Sr2ZnO2(SeO4) in Pca2_1 was studied in r2SCAN+rVV10, where its formation energy per atom equals -2.1 eV/atom. Within r2SCAN+rVV10, AuCrGeTe5 in Pm is found to have a formation energy per atom of -0.2 eV/atom. Within DFT-r2SCAN, L12 Mn3Ir in Pm-3m is found to have a formation energy per atom of -0.4 eV/atom. Within DFT-r2SCAN, BiAlO3 in P2_1/c (without spin polarization) is found to have a formation energy per atom of -2.2 eV/atom. Within r2SCAN+U, YCoMnO5 in C2/c is found to have a formation energy per atom of -2.3 eV/atom. Ca2Y2O5 in C2/m was studied in DFT-r2SCAN, where its formation energy per atom equals -3.5 eV/atom. MnIr in P4/mmm was studied in DFT-PBEsol, where its formation energy per atom equals -0.3 eV/atom. Within r2SCAN+rVV10, Mn2PdBi2 in F-43m is found to have a formation energy per atom of -0.1 eV/atom. Within DFT-r2SCAN, GaRuNbO6 in P2/c is found to have a formation energy per atom of -2.1 eV/atom. NiTi7N8 in Fm-3m was studied in DFT-r2SCAN, where its formation energy per atom equals -1.7 eV/atom. Sr3CdFe4O12 in I4/mmm was studied in DFT-r2SCAN, where its formation energy per atom equals -2.0 eV/atom. Zr3O7 in P-1 was studied in r2SCAN+rVV10, where its formation energy per atom equals -3.4 eV/atom. Within DFT-r2SCAN, MgNb2Si in Fmm2 is found to have a formation energy per atom of -0.4 eV/atom. CrFe3As3 in C2/m was studied in r2SCAN+rVV10, where its formation energy per atom equals -0.1 eV/atom. ThFeRu2B2 in P-6m2 was studied in DFT-r2SCAN, where its formation energy per atom equals 0.1 eV/atom. Within r2SCAN+U, MgMn2MoO6 in R-3m is found to have a formation energy per atom of -2.1 eV/atom. Within DFT-r2SCAN, BaZn3O4 in C2221 is found to have a formation energy per atom of -1.9 eV/atom. GaTiN in Cmcm was studied in DFT-r2SCAN, where its formation energy per atom equals -1.2 eV/atom. Li5NbO4 in Pmmn was studied in DFT-r2SCAN, where its formation energy per atom equals -1.9 eV/atom. Within DFT-r2SCAN, VSi19CN29H10 in P1 is found to have a formation energy per atom of -1.0 eV/atom. Au2InSn2Si3 in P-3m1 was studied in DFT-r2SCAN, where its formation energy per atom equals 0.0 eV/atom. Within DFT-r2SCAN, CaZnSn2 in P4/mmm is found to have a formation energy per atom of -0.3 eV/atom. Within DFT-r2SCAN, WGaSi in C2 is found to have a formation energy per atom of -0.1 eV/atom. Within r2SCAN+rVV10, LiVMoO6 in Cm is found to have a formation energy per atom of -2.3 eV/atom.